A surface Ru atom (bonded to 9 Ru, and to W of the adsorbate; 1.3 Å below the adsorbate-free surface's top heavy atom) beside reacted WCl6 (split into Cl4W (on O and Ru) and 2 × Cl (on Ru)) on Ru(0001) slab with an ordered (2×2) overlayer of O adatoms in threefold hcp positions (¼ monolayer) (0.99 nm⁻² coverage) was studied in PBEsol ΔSCF on r²SCAN+rVV10 geometries (remark: its lab check passed, but had no case like this; other products may be lower), where its Ru 3d5/2 binding energy (referenced to the Fermi level, calibrated to one measured line) equals 279.81 eV and its binding energy offset of the ruthenium 3d5/2 photoemission peak from the substrate's own peak equals -0.18 eV.